At the r2SCAN level, substitutional N on an O site near the amorphous Al2O3/amorphous InGa3Zn2O8 interface (site in the amorphous InGa3Zn2O8 film, 0.2 Å off interface 1, bonds to 1 aluminum, 1 gallium and 1 zinc) (remark: one site in one model; a metastable level in HSE06; the glass itself may hold the carrier; not converged with the cell's size; the same calculation in HSE06 missed its lab check) shows a Fermi level above the amorphous InGa3Zn2O8 VBM at which charge states +1 and 0 have equal formation energy of 0.89 eV.

According to HSE06, substitutional N on an O site near the amorphous HfO2/amorphous InGa3Zn2O8 interface (z = 0.1 Å into a-InGa3Zn2O8 (z = 0 at interface 1), bonding neighbors: 2 Hf, 1 In) (remark: one site in one model; a metastable level; the glass itself may hold the carrier; includes a wider rearrangement of the stack; not converged with the cell's size; this method missed its lab check) has a Fermi level above the amorphous InGa3Zn2O8 VBM at which charge states 0 and -1 have equal formation energy of 2.16 eV, a (0/-1) charge transition level below the CBM of amorphous InGa3Zn2O8 of 0.70 eV, a Fermi level above the amorphous HfO2 VBM at which charge states 0 and -1 have equal formation energy of 1.61 eV and a (0/-1) charge transition level below the CBM of amorphous HfO2 of 3.95 eV.